Computed values

Compound & System & Method & Remark & Log10 of the equilibrium fractional coverage by the intact molecule, ignoring reactions (250 °C) \\
\hline
amorphous SiO$_{2}$ with 4.1 OH per 100 Å² of surface & HfCl4 adsorbed on a full inhibitor layer of butyl(dimethylamino)dimethylsilane (bound by SiMe2(nBu)(NMe2) + H* → SiC6H15* + C2H7N; 2.1 per nm²), 1.45 nm² supercell, gas pressure 10 Pa & transition-state theory on HSE06-D3(BJ)//r2SCAN+rVV10 & not checked against measurements; one patch of a glass that a learned potential made; the slab has a lower form; with estimated vibrations & -4.2 \\